- monoclinic AlCrLa2O6 (P21/c, #14): HSE calculated Eg 4.4 eV
- tetragonal CuIn2PS2 (I-4m2, #119): HSE calculated Eg 1.0 eV
- monoclinic Ca3Mg7Sn4 (C2/m, #12): r²SCAN calculated Eg 0.0 eV
- monoclinic Br4CaSn (C2/m, #12): rev-vdW-DF2 calculated Eg 2.5 eV
- triclinic Bi3In4S10 (P-1, #2): HSE calculated Eg 1.6 eV
- trigonal Br4I3SeTa3 (P3m1, #156): DD-r2SCANH with spin-orbit coupling calculated Eg 1.7 eV
- orthorhombic LaSI (lanthanum sulfide iodide) (Pbca, #61): DD-RSH-CAM with spin-orbit coupling calculated Eg 3.4 eV
- Tl8HfTi7W8O40F8 (Cm): r2SCANh calculated Eg 4.2 eV
- brizziite (sodium antimonate): HSE calculated Eg 4.7 eV [experimental value: band gap 3.6 eV (ilmenite)]
- rhombohedral Cr2O8PbTl2 (R-3m, #166): HSE calculated Eg 2.9 eV
- orthorhombic Co2Hf2Zn (Immm, #71): r²SCAN calculated Eg 0.0 eV
- tetragonal CuKO (I4/mmm, #139): r²SCAN calculated Eg 1.6 eV
- orthorhombic MnO32Sn15 (Fmmm, #69): B3LYP calculated Eg 3.1 eV
- monoclinic Cs3GeTe3 (C2/c, #15): DD-RSH-CAM with spin-orbit coupling calculated Eg 2.5 eV
- monoclinic Ag2Ba2HfSe5 (C2/m, #12): HSE calculated Eg 1.0 eV
- BaMg5As4 (P-3m1): HSE calculated Eg 1.4 eV